{"formula": "SnHfSe3", "sg": "P21/m", "case": "sheet, 2 layers", "xc": "N12-SX", "computed band gap [eV]": 0.5}
{"formula": "Fe2Co3Pt4(001) slab", "sg": "C2/m, No. 12", "case": "15.0 Å slab", "xc": "PBEsol+DMFT", "computed band gap [eV]": 0.0}